DFT results

Q: What does scalar-relativistic MP2 give for an isolated pair of neutral Ni and Te atoms (lowest electronic state found, relative to the separate atoms) (remark: not checked against measurements)?
A: The interaction energy (0.3 Å apart) is 8993.9 eV, the interaction energy (0.5 Å apart) is 2160.1 eV, the interaction energy (0.6 Å apart) is 1157.7 eV, the interaction energy (0.9 Å apart) is 256.1 eV, the interaction energy (1 Å apart) is 155.9 eV and the interaction energy (1.1 Å apart) is 94.88 eV.

Q: What does PBE0-D3(BJ) give for the gas-phase reaction Co(iPr-amd)2 → Co(CH3CH(CH3)NC(CH3)NCHCH3)(iPr-amd) + CH3 (iPr-amd: N,N'-diisopropylacetamidinate) (remark: not checked against measurements; a ground state's spin is unsure)?
A: The reaction enthalpy at 298 K is 289.0 kJ/mol and the reaction entropy at 298 K and 1 bar is 144 J/(mol K).

Q: What does HISS give for an As antisite on the Ga site (As<sub>Ga</sub>) in zinc-blende GaAs (spin-polarized, total moment 0 μB at charge state +2 and 1 μB at charge state +1)?
A: The mass-weighted displacement ΔQ between the charge states (+2/+1) is 1.81 amu^½ Å and the largest displacement of an atom between the charge states (+2/+1) is 0.08 Å.

Task: estimate the harmonic transition-state theory on optB88-vdW//rev-vdW-DF2 result for the reaction SiFCH3* → CH3* + SiF* on Mo(110) (remark: the same calculation in rev-vdW-DF2 missed its lab check on barriers).
Answer: log10 of the forward rate constant in s⁻¹ (200 °C) 9.6, log10 of the forward rate constant in s⁻¹ (300 °C) 10.2, log10 of the forward rate constant in s⁻¹ (400 °C) 10.6 and log10 of the backward rate constant in s⁻¹ (300 °C, per site at unit coverages) 3.9

Task: estimate the PBE0-D3(BJ) result for the gas-phase reaction SiH3Me + HF → SiH3F + CH4 (remark: not checked against measurements; the barrier from the reactants' complex may be much higher).
Answer: activation enthalpy at 298 K (one step, from separated reactants) 138.7 kJ/mol and activation entropy at 298 K and 1 bar (one step, from separated reactants) -136 J/(mol K)

Task: estimate the PBEsol on r²SCAN+rVV10 geometries result for a vacuum-separated ZrO<sub>2</sub> (-101) slab containing 8 cation layers and constructed from the monoclinic structure (space group P21/c) (NH substituted for O on both faces, 1 per face per 35 Å² cell) (remark: not checked against measurements).
Answer: surface energy (mean of both faces, relative to the crystal and free NH3 and H2O at 0 K) 1.82 J/m², energy relative to the bulk monoclinic (P21/c) phase and free NH3 and H2O at 0 K 501.7 meV per cation and energy change from the bare film (per O replaced by NH, taking up NH3 and giving off H2O, negative if favorable) 1.051 eV

Task: estimate the r²SCAN ΔSCF on r²SCAN+rVV10 geometries result for an I atom (bonded to Si of the surface) of reacted TiI4 (split into I3Ti (on Si) and I (on Si)) on p(2×2) asymmetric-dimer reconstruction of clean Si(100) (areal coverage of 0.85 per square nanometer) (remark: not checked against measurements; other products may be lower).
Answer: core-level I 3d5/2 binding-energy shift (relative to I bonded to Ti in gaseous titanium tetraiodide) -1.72 eV, initial-state part of the I 3d5/2 shift (relative to I bonded to Ti in gaseous titanium tetraiodide) -0.32 eV and final-state (screening) part of the I 3d5/2 shift (relative to I bonded to Ti in gaseous titanium tetraiodide) -1.40 eV

Q: What does r²SCAN+rVV10 give for a slab model of the orthorhombic Pbcn Hf<sub>0.5</sub>Zr<sub>0.5</sub>O<sub>2</sub> (101) surface (free-standing, 3 cation layers) (pristine surface, alternating planes of hafnium and zirconium, indexed using lattice parameters 4.9, 5.7 and 5.2 Å) (remark: not checked against measurements; the film left that phase as it relaxed, and what it became depends on the search)?
A: The mean bond length in cation layer 1 (counted from the face with the higher vacuum level) is 2.111 Å, the mean bond length in cation layer 2 (counted from the face with the higher vacuum level) is 2.098 Å and the mean bond length in cation layer 3 (counted from the face with the higher vacuum level) is 2.000 Å.

Task: estimate the HSE06 result for polar orthorhombic HfO<sub>2</sub> (space group 29) with a cation-site Ti fraction of 6.25% (fully relaxed, single Hf<sub>30</sub>Ti<sub>2</sub>O<sub>64</sub> SQS) (remark: not checked against measurements).
Answer: Hill bulk modulus 183 GPa and Hill shear modulus 110 GPa

Q: What does PBE0-D3(BJ)//ωB97X-D3(BJ) give for the gas-phase dissociative ionization e⁻ + NHiPr → MeCH=NH + CH3⁺ + 2 e⁻ (parent molecule: isopropylaminyl radical) (remark: not checked against measurements)?
A: The thermochemical threshold energy at 0 K is 10.82 eV.

Q: What does rev-vdW-DF2 give for cyclo[C(C(CH<sub>2</sub>)<sub>2</sub>)CHCHC(CH<sub>3</sub>)CHCH]* → cyclo[C(C(CH<sub>2</sub>)<sub>2</sub>)CCHC(CH<sub>3</sub>)CHCH]* + H* on Ru(10-15) (remark: this method missed its lab check)?
A: The activation barrier from the adsorbed reactant is 0.61 eV.

Task: estimate the r²SCAN on r²SCAN+rVV10 geometries result for a Hf atom (in Br2Hf; bonded to 2 Br, and to 2 O of the surface) of the adsorbed product of the step O-H* + O-HfBr3* → (O)2HfBr2* + HBr (earlier: HfBr4 binds at O-H and loses Br as HBr) on amorphous SiO<sub>2</sub> bearing 4.1 OH groups per square nanometer (areal coverage of 0.69 per square nanometer) (remark: one small patch, and a learned potential made the glass; the surface is metastable, as it has a lower form; the product may have lower forms).
Answer: Bader charge of Hf (ground state) 2.41 e, Bader charge of Hf (with the core hole, counting its charge) 2.45 e and adsorbate's gain of Bader electrons with the core hole (which overstates the charge transfer) 0.40